Simulation summary

- Pb₂HfTiN₄ in #26, SL with (m, n) = (2, 2): DFT-PBEsol average nearest-neighbor distance around Hf (CN = 4) 2.045 Å